DFT results

Zr2Si (I4/mcm) by PET-MAD-S 1.6 (machine-learned potential) -> highest zone-centre vibration of the computed cell 316.8 cm⁻¹
NaLi2N9 (C2/m) by GGA-PBEsol -> highest zone-centre vibration of the computed cell 2191 cm⁻¹, energy of mixing from LiN3 and NaN3 in the C2/m structure 8.239 meV/atom
post-perovskite MgGeO3 (Cmcm) by r²SCAN -> highest zone-centre vibration of the computed cell 753.8 cm⁻¹
Rh5Pb (P2/m) by PET-OMAD-S (machine-learned potential) -> highest zone-centre vibration of the computed cell 226.2 cm⁻¹